Computed values

VGeO4 (Cmmm), (010) surface, 6.4 Å film / MACE-MPA-0 (machine-learned potential) / surface energy: 0.4 J/m2
Ta2WMoN4 (Cm), (010) surface, 7.6 Å film / r²SCAN / WF: 3.8 eV
AlAg (112̄0) surface (R3̄m), t_film = 10.4 Å / PBE / surface energy: 0.8 J/m2
MoReS3Se (Pm), sheet, 3 layers / rev-vdW-DF2 (remark: doubtful) / WF: 4.4 eV
BiSbSe₂ (P3m1), neutral vacancy on the Se sublattice (V_Se) (site 4 of 6), 36-atom supercell, referenced to the pure elements / PBE+D3(BJ) / defect formation energy: 1.9 eV
ordered Sc₀.₅In₀.₅N (R3̄m), In-site Pb (Pb_In), -2% biaxial strain in the (0001) plane (cubic {111}), 1 in 7 substituted / PBE / calculated width of the largest electronic gap close to EF: 0.809 eV / calculated energy separation between the highest filled and lowest empty states: 0.000 eV
ZrO₂ (Ccce), O-site N (N_O), doped with 25% nitrogen and biaxially strained by -3.6% in the (110) plane / AM05 / total spin magnetic moment of the cell: 0.963 μB / maximum local spin moment: 0.436 μB
Al₂NiTa (1 0 0) surface (I4̄m2), t_film = 7.6 Å / EAM (force field) / surface energy: 1.3 J/m2
ordered Si₂.₅Ge₁.₅C (Cm), Si-site B (B_Si) (site 2 of 5), substituted fraction x = 1/15 / GFN1-xTB (tight binding) (remark: doubtful: it relaxed to a cell whose proportions differ from the given one's by over 8%) / density of states within about 0.4 eV of the Fermi energy: 0.170 states/eV per atom
zinc-blende GaP (F-43m), (110) surface, 9.7 Å film / r²SCAN / calculated band-gap energy: 1.3 eV [observed: bulk GaP (zinc blende, F-43m): band gap 2.26 eV (indirect)]
SnGe₂N₄ (Imma) / RPBE / calculated band-gap energy: 0.8 eV
ZnLaSbO, (100) surface slab, thickness ≈ 8 Å, indices referred to the ordered cell, Bi substituted for the outermost Sb / HSE06 / calculated band-gap energy: 0.9 eV
Cs3HF2 (Immm) / SevenNet-l3i5 (machine-learned potential) / GH: 7.35 GPa / VRH Young's modulus: 18.29 GPa / polycrystalline Poisson's ratio ν (Hill average): 0.244 / polycrystalline longitudinal sound velocity: 2.334 km s⁻¹ / vt (polycrystal): 1.359 km s⁻¹ / elastic-constant Debye temperature TD: 143.8 K
ordered Sn₀.₂₅Ge₀.₃₇₅Si₀.₃₇₅ (P3m1) / PET-OMat-S (machine-learned potential) / formation energy from the elements: 0.1 eV atom⁻¹
TaHfTe₄ (P3̄m1), Hf-site Zr (Zr_Hf), substituted fraction x = 1/4 / MACE-MPA-0 (machine-learned potential) (remark: doubtful: it includes the strain energy of another functional's geometry) / ΔE_sub: -0.2 eV
Cd₄ZnSSe₂Te₂ (Cm) / Stillinger-Weber (force field) / cell volume per atom: 28 Å³/atom
SnO (Pmn21), sheet, 1 layer / PBE+D3(BJ) / average nearest-neighbour interatomic distance: 2.149 angstrom / z_max − z_min of the atomic positions: 2.682 angstrom / unit-cell parameter a: 3.381 angstrom / cell length b: 3.880 angstrom
MnP-type NiSi (1 0 0) surface, t_film = 10.3 Å / MACE-MPA-0 (machine-learned potential) / surface energy: 2.0 J/m2
Ge₂Sb₄S₃Te₅ (Pm), freestanding sheet, 1-layer / PW91 (remark: doubtful) / conduction band minimum below the vacuum level: 5.2 eV
GaAl2As3 (Imm2), (100) surface, 12.1 Å film / PBE / calculated direct band gap: 1.342 eV
NbTaK₂O₆ (Pm), neutral vacancy on the O sublattice (V_O) (site 1 of 5), cell size N_atoms = 30 / HSEsol (remark: doubtful: the moment doesn't fit the electron count, so bands are partly filled on this k-mesh) / calculated width of the largest electronic gap close to EF: 2.530 eV / calculated energy separation between the highest filled and lowest empty states: 0.000 eV / total spin magnetic moment of the cell: 1.25 μB / maximum local spin moment: 0.071 μB [observed: undoped KTa0.5Nb0.5O3 (alloy): band gap 3.6 eV]
4H-SnS₂, freestanding sheet, 3-layer slab / PBE+D3(BJ) / hole eff. mass (directional harmonic avg.): 1.822 mₑ
Ti₂Zr₂Si₃Ge (P1), neutral Si-on-Ge antisite (Si_Ge), 32-atom supercell, referenced to the pure elements / PBEsol / defect formation energy: -0.3 eV
AgAu₄ (0 0 1) surface (Immm), t_film = 7.4 Å / PBEsol (remark: doubtful: it includes the strain energy of another functional's geometry) / surface energy: 1.2 J/m2